Simulation summary

alpha-alumina, Co_Al defect, lowest-energy structure taken separately for each charge by HSE06 (remark: the supercell may bias an open shell's anisotropy; not checked against measurements) -> transition level above the valence band top at a hydrostatic volume change of -1.5% (0/-1) 3.367 eV, transition level above the valence band top at a hydrostatic volume change of +1.5% (0/-1) 3.085 eV, transition level above the valence band top at -2% biaxial strain in the (001) plane (0/-1) 3.492 eV, transition level above the valence band top at +2% biaxial strain in the (001) plane (0/-1) 2.751 eV, transition level above the valence band top at -1% strain under uniaxial stress along [100] (0/-1) 3.269 eV, transition level above the valence band top at +1% strain under uniaxial stress along [100] (0/-1) 3.139 eV
silicon, Sc_Si defect, lowest-energy structure taken separately for each charge by HSE06 -> transition level above the valence band top at a hydrostatic volume change of -1.5% (+1/0) 0.284 eV, transition level above the valence band top at a hydrostatic volume change of +1.5% (+1/0) 0.140 eV, transition level above the valence band top at -2% biaxial strain in the (001) plane in the most favourable orientation (+1/0) 0.244 eV, transition level above the valence band top at -1% strain under uniaxial stress along [110] in the most favourable orientation (+1/0) 0.230 eV, transition level above the valence band top at +1% strain under uniaxial stress along [110] in the most favourable orientation (+1/0) 0.197 eV
cubic boron arsenide in #216, As_B defect, lowest-energy structure taken separately for each charge by HSE06 (remark: not checked against measurements) -> transition level above the valence band top at a hydrostatic volume change of -1.5% (+2/+1) 0.820 eV, transition level above the valence band top at a hydrostatic volume change of +1.5% (+2/+1) 0.805 eV, transition level above the valence band top at -2% biaxial strain in the (001) plane (+2/+1) 0.698 eV, transition level above the valence band top at +2% biaxial strain in the (001) plane (+2/+1) 0.585 eV, transition level above the valence band top at -1% strain under uniaxial stress along [110] (+2/+1) 0.737 eV, transition level above the valence band top at +1% strain under uniaxial stress along [110] (+2/+1) 0.748 eV
aluminum nitride, Li_Al-V_N complex, lowest-energy structure taken separately for each charge by HSE06 (remark: not checked against measurements) -> transition level above the valence band top at a hydrostatic volume change of -1.5% (+1/0) 1.793 eV, transition level above the valence band top at a hydrostatic volume change of +1.5% (+1/0) 1.954 eV, transition level above the valence band top at -2% biaxial strain in the (001) plane (+1/0) 1.838 eV, transition level above the valence band top at +2% biaxial strain in the (001) plane (+1/0) 1.900 eV, transition level above the valence band top at -1% strain under uniaxial stress along [100] in the most favourable orientation (+1/0) 1.876 eV, transition level above the valence band top at +1% strain under uniaxial stress along [100] in the most favourable orientation (+1/0) 1.889 eV
zinc-blende AlAs in F-43m, C on As's site next to O on As's site, in its lowest form at each charge by HSE06 (remark: the pair may not be bound; not checked against measurements) -> transition level above the valence band top at a hydrostatic volume change of -1.5% (0/-2) 1.797 eV, transition level above the valence band top at a hydrostatic volume change of +1.5% (0/-2) 1.828 eV, transition level above the valence band top at -2% biaxial strain in the (001) plane in the most favourable orientation (0/-2) 1.612 eV, transition level above the valence band top at +2% biaxial strain in the (001) plane in the most favourable orientation (0/-2) 1.692 eV, transition level above the valence band top at -1% strain under uniaxial stress along [110] in the most favourable orientation (0/-2) 1.742 eV, transition level above the valence band top at +1% strain under uniaxial stress along [110] in the most favourable orientation (0/-2) 1.790 eV
HfO2 in Pca21, interstitial H next to interstitial H, in its lowest form at each charge by HSE06 (remark: not checked against measurements) -> transition level above the valence band top at a hydrostatic volume change of -1.5% (0/-2) 4.098 eV, transition level above the valence band top at a hydrostatic volume change of +1.5% (0/-2) 4.078 eV, transition level above the valence band top at -2% biaxial strain in the (001) plane (0/-2) 3.964 eV, transition level above the valence band top at +2% biaxial strain in the (001) plane (0/-2) 4.149 eV, transition level above the valence band top at -1% strain under uniaxial stress along [100] (0/-2) 4.035 eV, transition level above the valence band top at +1% strain under uniaxial stress along [100] (0/-2) 4.137 eV
CuAu-I ordered In0.5Ga0.5As, V_In-H_i complex, ordered alloy, ground-state structure in each charge state by HSE06 (remark: not checked against measurements) -> transition level above the valence band top at a hydrostatic volume change of -1.5% (0/-1) 0.081 eV, transition level above the valence band top at a hydrostatic volume change of +1.5% (0/-1) 0.034 eV, transition level above the valence band top at -2% biaxial strain in the (001) plane (0/-1) 0.156 eV, transition level above the valence band top at -1% strain under uniaxial stress along [100] of the tetragonal cell in the most favourable orientation (0/-1) 0.100 eV, transition level above the valence band top at +1% strain under uniaxial stress along [100] of the tetragonal cell in the most favourable orientation (0/-1) 0.055 eV
cubic zinc sulfide, V_S-H_i complex, lowest-energy structure taken separately for each charge by HSE06 (remark: the pair may not be bound; not checked against measurements) -> transition level above the valence band top at a hydrostatic volume change of -1.5% (+3/+1) 0.269 eV, transition level above the valence band top at a hydrostatic volume change of +1.5% (+3/+1) 0.515 eV, transition level above the valence band top at -2% biaxial strain in the (001) plane in the most favourable orientation (+3/+1) 0.188 eV, transition level above the valence band top at +2% biaxial strain in the (001) plane in the most favourable orientation (+3/+1) 0.433 eV, transition level above the valence band top at -1% strain under uniaxial stress along [110] in the most favourable orientation (+3/+1) 0.300 eV, transition level above the valence band top at +1% strain under uniaxial stress along [110] in the most favourable orientation (+3/+1) 0.401 eV
disilicon dinitride oxide in #36, N_O defect, lowest-energy structure taken separately for each charge by HSE06 (remark: the supercell may bias an open shell's anisotropy; not checked against measurements) -> transition level above the valence band top at a hydrostatic volume change of -1.5% (0/-1) 2.118 eV, transition level above the valence band top at a hydrostatic volume change of +1.5% (0/-1) 2.086 eV, transition level above the valence band top at -2% biaxial strain in the (001) plane (0/-1) 2.198 eV, transition level above the valence band top at +2% biaxial strain in the (001) plane (0/-1) 2.046 eV, transition level above the valence band top at -1% strain under uniaxial stress along [100] (0/-1) 2.160 eV, transition level above the valence band top at +1% strain under uniaxial stress along [100] (0/-1) 2.038 eV
low quartz (silica), Os_Si defect, lowest-energy structure taken separately for each charge by HSE06 (remark: the spin is unsure; the supercell may bias an open shell's anisotropy; not checked against measurements) -> transition level above the valence band top at a hydrostatic volume change of -1.5% (+1/0) 3.141 eV, transition level above the valence band top at a hydrostatic volume change of +1.5% (+1/0) 3.120 eV, transition level above the valence band top at -2% biaxial strain in the (001) plane (+1/0) 3.171 eV, transition level above the valence band top at +2% biaxial strain in the (001) plane (+1/0) 3.073 eV, transition level above the valence band top at -1% strain under uniaxial stress along [100] in the most favourable orientation (+1/0) 3.125 eV, transition level above the valence band top at +1% strain under uniaxial stress along [100] in the most favourable orientation (+1/0) 3.117 eV
m-zirconia, Si_Zr defect, lowest-energy structure taken separately for each charge by HSE06 (remark: the supercell may bias an open shell's anisotropy; not checked against measurements) -> transition level above the valence band top at a hydrostatic volume change of -1.5% (+1/0) 0.726 eV, transition level above the valence band top at a hydrostatic volume change of +1.5% (+1/0) 0.875 eV, transition level above the valence band top at +2% biaxial strain in the (001) plane (+1/0) 0.658 eV, transition level above the valence band top at -1% strain under uniaxial stress along [100] (+1/0) 0.748 eV, transition level above the valence band top at +1% strain under uniaxial stress along [100] (+1/0) 0.869 eV
c-indium oxide, Rh_In defect, lowest-energy structure taken separately for each charge by HSE06 (remark: the supercell may bias an open shell's anisotropy; not checked against measurements) -> transition level above the valence band top at a hydrostatic volume change of -1.5% (+1/0) 1.393 eV, transition level above the valence band top at a hydrostatic volume change of +1.5% (+1/0) 1.396 eV, transition level above the valence band top at -2% biaxial strain in the (001) plane in the most favourable orientation (+1/0) 1.384 eV, transition level above the valence band top at +2% biaxial strain in the (001) plane in the most favourable orientation (+1/0) 1.384 eV, transition level above the valence band top at -1% strain under uniaxial stress along [110] in the most favourable orientation (+1/0) 1.401 eV, transition level above the valence band top at +1% strain under uniaxial stress along [110] in the most favourable orientation (+1/0) 1.400 eV
wurtzite GaN in P63mc, Pd on Ga's site, in its lowest form at each charge by HSE06 (remark: a doubtful electronic state; not checked against measurements) -> transition level above the valence band top at a hydrostatic volume change of -1.5% (0/-1) 2.095 eV, transition level above the valence band top at a hydrostatic volume change of +1.5% (0/-1) 2.046 eV, transition level above the valence band top at +2% biaxial strain in the (001) plane (0/-1) 1.873 eV, transition level above the valence band top at -1% strain under uniaxial stress along [100] in the most favourable orientation (0/-1) 2.007 eV, transition level above the valence band top at +1% strain under uniaxial stress along [100] in the most favourable orientation (0/-1) 1.988 eV
BN in F-43m, C on N's site next to interstitial H, in its lowest form at each charge by HSE06 (remark: the pair may not be bound; not checked against measurements) -> transition level above the valence band top at a hydrostatic volume change of -1.5% (0/-2) 5.519 eV, transition level above the valence band top at a hydrostatic volume change of +1.5% (0/-2) 5.389 eV, transition level above the valence band top at -2% biaxial strain in the (001) plane in the most favourable orientation (0/-2) 5.481 eV, transition level above the valence band top at +2% biaxial strain in the (001) plane in the most favourable orientation (0/-2) 5.159 eV, transition level above the valence band top at -1% strain under uniaxial stress along [110] in the most favourable orientation (0/-2) 5.429 eV, transition level above the valence band top at +1% strain under uniaxial stress along [110] in the most favourable orientation (0/-2) 5.377 eV
carbon in #227, Hg_C defect, lowest-energy structure taken separately for each charge by HSE06 (remark: the spin is unsure) -> transition level above the valence band top at a hydrostatic volume change of -1.5% (0/-1) 2.782 eV, transition level above the valence band top at a hydrostatic volume change of +1.5% (0/-1) 2.739 eV, transition level above the valence band top at -2% biaxial strain in the (001) plane in the most favourable orientation (0/-1) 2.754 eV, transition level above the valence band top at +2% biaxial strain in the (001) plane in the most favourable orientation (0/-1) 2.398 eV, transition level above the valence band top at -1% strain under uniaxial stress along [110] in the most favourable orientation (0/-1) 2.693 eV, transition level above the valence band top at +1% strain under uniaxial stress along [110] in the most favourable orientation (0/-1) 2.746 eV
4H-silicon carbide, F_i-O_i complex, lowest-energy structure taken separately for each charge by HSE06 (remark: not checked against measurements) -> transition level above the valence band top at a hydrostatic volume change of -1.5% (+1/-1) 1.099 eV, transition level above the valence band top at a hydrostatic volume change of +1.5% (+1/-1) 1.102 eV, transition level above the valence band top at -2% biaxial strain in the (001) plane (+1/-1) 0.799 eV, transition level above the valence band top at +2% biaxial strain in the (001) plane (+1/-1) 1.207 eV, transition level above the valence band top at -1% strain under uniaxial stress along [100] in the most favourable orientation (+1/-1) 1.004 eV, transition level above the valence band top at +1% strain under uniaxial stress along [100] in the most favourable orientation (+1/-1) 1.112 eV
germanium, V_Ge-O_i complex, lowest-energy structure taken separately for each charge by HSE06 -> transition level above the valence band top at a hydrostatic volume change of -1.5% (-1/-2) 0.609 eV, transition level above the valence band top at a hydrostatic volume change of +1.5% (-1/-2) 0.569 eV, transition level above the valence band top at -2% biaxial strain in the (001) plane in the most favourable orientation (-1/-2) 0.605 eV, transition level above the valence band top at +2% biaxial strain in the (001) plane in the most favourable orientation (-1/-2) 0.395 eV, transition level above the valence band top at -1% strain under uniaxial stress along [110] in the most favourable orientation (-1/-2) 0.508 eV, transition level above the valence band top at +1% strain under uniaxial stress along [110] in the most favourable orientation (-1/-2) 0.546 eV
tetragonal germanium dioxide, Ag_Ge defect, lowest-energy structure taken separately for each charge by HSE06 (remark: the supercell may bias an open shell's anisotropy; not checked against measurements) -> transition level above the valence band top at a hydrostatic volume change of -1.5% (0/-1) 1.527 eV, transition level above the valence band top at a hydrostatic volume change of +1.5% (0/-1) 1.445 eV, transition level above the valence band top at -2% biaxial strain in the (001) plane (0/-1) 1.477 eV, transition level above the valence band top at +2% biaxial strain in the (001) plane (0/-1) 1.528 eV, transition level above the valence band top at -1% strain under uniaxial stress along [100] (0/-1) 1.488 eV, transition level above the valence band top at +1% strain under uniaxial stress along [100] (0/-1) 1.494 eV
InGaZnO4 in P2/m, Co on Ga's site, with its cations ordered, in its lowest form at each charge by HSE06 (remark: the supercell may bias an open shell's anisotropy; not checked against measurements) -> transition level above the valence band top at a hydrostatic volume change of -1.5% (0/-1) 2.133 eV, transition level above the valence band top at a hydrostatic volume change of +1.5% (0/-1) 2.074 eV, transition level above the valence band top at -2% biaxial strain in the (001) plane (0/-1) 2.299 eV, transition level above the valence band top at +2% biaxial strain in the (001) plane (0/-1) 1.923 eV, transition level above the valence band top at -1% strain under uniaxial stress along [100] (0/-1) 2.126 eV, transition level above the valence band top at +1% strain under uniaxial stress along [100] (0/-1) 2.084 eV
hexagonal lanthanum oxide in #164, Fe_La defect, lowest-energy structure taken separately for each charge by HSE06 (remark: the supercell may bias an open shell's anisotropy; not checked against measurements) -> transition level above the valence band top at a hydrostatic volume change of -1.5% (+2/+1) 0.642 eV, transition level above the valence band top at a hydrostatic volume change of +1.5% (+2/+1) 0.663 eV, transition level above the valence band top at +2% biaxial strain in the (001) plane (+2/+1) 0.584 eV, transition level above the valence band top at -1% strain under uniaxial stress along [100] in the most favourable orientation (+2/+1) 0.636 eV, transition level above the valence band top at +1% strain under uniaxial stress along [100] in the most favourable orientation (+2/+1) 0.622 eV
gallium phosphide, Cl_P defect, lowest-energy structure taken separately for each charge by HSE06 (remark: not checked against measurements) -> transition level above the valence band top at a hydrostatic volume change of -1.5% (+2/0) 1.519 eV, transition level above the valence band top at a hydrostatic volume change of +1.5% (+2/0) 1.586 eV, transition level above the valence band top at -2% biaxial strain in the (001) plane in the most favourable orientation (+2/0) 1.265 eV, transition level above the valence band top at +2% biaxial strain in the (001) plane in the most favourable orientation (+2/0) 1.401 eV, transition level above the valence band top at -1% strain under uniaxial stress along [110] in the most favourable orientation (+2/0) 1.411 eV, transition level above the valence band top at +1% strain under uniaxial stress along [110] in the most favourable orientation (+2/0) 1.514 eV
ordered Hf0.5Zr0.5O2 in #7, F_O-N_O complex, ordered alloy, ground-state structure in each charge state by HSE06 (remark: the supercell may bias an open shell's anisotropy; not checked against measurements) -> transition level above the valence band top at a hydrostatic volume change of -1.5% (0/-1) 5.446 eV, transition level above the valence band top at a hydrostatic volume change of +1.5% (0/-1) 5.336 eV, transition level above the valence band top at -2% biaxial strain in the (001) plane (0/-1) 5.411 eV, transition level above the valence band top at +2% biaxial strain in the (001) plane (0/-1) 5.360 eV, transition level above the valence band top at -1% strain under uniaxial stress along [100] (0/-1) 5.359 eV, transition level above the valence band top at +1% strain under uniaxial stress along [100] (0/-1) 5.413 eV
β-gallium oxide, Li_Ga-Li_Ga complex, lowest-energy structure taken separately for each charge by HSE06 (remark: the pair may not be bound; the supercell may bias an open shell's anisotropy; its two charges lie on unlike sites or axes; not checked against measurements) -> transition level above the valence band top at a hydrostatic volume change of -1.5% (-1/-3) 2.175 eV, transition level above the valence band top at a hydrostatic volume change of +1.5% (-1/-3) 2.187 eV, transition level above the valence band top at -2% biaxial strain in the (001) plane (-1/-3) 2.041 eV, transition level above the valence band top at +2% biaxial strain in the (001) plane (-1/-3) 2.200 eV, transition level above the valence band top at -1% strain under uniaxial stress along [100] (-1/-3) 2.119 eV, transition level above the valence band top at +1% strain under uniaxial stress along [100] (-1/-3) 2.240 eV
anatase titanium dioxide, Mn_Ti defect, lowest-energy structure taken separately for each charge by HSE06 (remark: the supercell may bias an open shell's anisotropy; a doubtful electronic state; not checked against measurements) -> transition level above the valence band top at a hydrostatic volume change of -1.5% (-1/-2) 3.286 eV, transition level above the valence band top at -1% strain under uniaxial stress along [100] (-1/-2) 3.226 eV
beta-Si3N4 in P63/m, B on Si's site next to C on N's site, in its lowest form at each charge by HSE06 (remark: the supercell may bias an open shell's anisotropy; not checked against measurements) -> transition level above the valence band top at a hydrostatic volume change of -1.5% (0/-1) 1.766 eV, transition level above the valence band top at a hydrostatic volume change of +1.5% (0/-1) 1.632 eV, transition level above the valence band top at -2% biaxial strain in the (001) plane (0/-1) 1.596 eV, transition level above the valence band top at +2% biaxial strain in the (001) plane (0/-1) 1.853 eV, transition level above the valence band top at -1% strain under uniaxial stress along [100] in the most favourable orientation (0/-1) 1.675 eV, transition level above the valence band top at +1% strain under uniaxial stress along [100] in the most favourable orientation (0/-1) 1.717 eV
zircon (ZrSiO4), V_Zr-H_i complex, lowest-energy structure taken separately for each charge by HSE06 (remark: not checked against measurements) -> transition level above the valence band top at a hydrostatic volume change of -1.5% (-1/-3) 1.918 eV, transition level above the valence band top at a hydrostatic volume change of +1.5% (-1/-3) 1.817 eV, transition level above the valence band top at -2% biaxial strain in the (001) plane (-1/-3) 1.950 eV, transition level above the valence band top at +2% biaxial strain in the (001) plane (-1/-3) 1.809 eV, transition level above the valence band top at -1% strain under uniaxial stress along [100] in the most favourable orientation (-1/-3) 1.908 eV, transition level above the valence band top at +1% strain under uniaxial stress along [100] in the most favourable orientation (-1/-3) 1.873 eV